Computed values

optB88-vdW predicts that the LiC (1 0 0) surface [Immm, #71] (10.9 Å slab) has a CBM depth below vacuum of 2.80 eV.
HSE gives sulfur incorporated on the chlorine sublattice (SCl) in Ca$_2$H$_2$ClBr [P4mm, #99] (1-in-4 replacement) a computed largest energy gap near the Fermi level of 2.906 eV, a computed E$_{LUMO}$ − E$_{HOMO}$ of 1.274 eV, a cell spin magnetic moment of 0.999 Bohr magnetons and a highest spin moment of any atom of 0.458 Bohr magnetons.